Simulation summary

At the PBEsol level, adsorbed atomic P on the (111) surface of Cu (copper) (Fm3̄m) (unreconstructed vicinal (557) surface with A-type steps (close-packed, square microfacet), terrace width 12.4 Å, one P per 7.6 Å of step length, P in the hcp hollow site at the terrace center, bound to 3 terrace Cu atoms) (remark: converged only to about 0.04 eV) shows a ΔΦ relative to the clean surface of 0.14 eV.